Simulation summary

| Formula | Symmetry | System | Functional | Result |
|---|---|---|---|---|
| Pr2TiN3 | C2/c | (021) surface | r²SCAN | surface energy γ 1.3 J/m2 |
| GeNi3Sn | #51 | - | r²SCAN | incompressibility 159 GPa |
| B2HfO6Pb | #148 | - | r²SCAN | net spin moment 0.0 μ_B/atom |
| Lu2OsAl3 | R-3m | (11-20) surface | r²SCAN | electron work function 4.1 eV |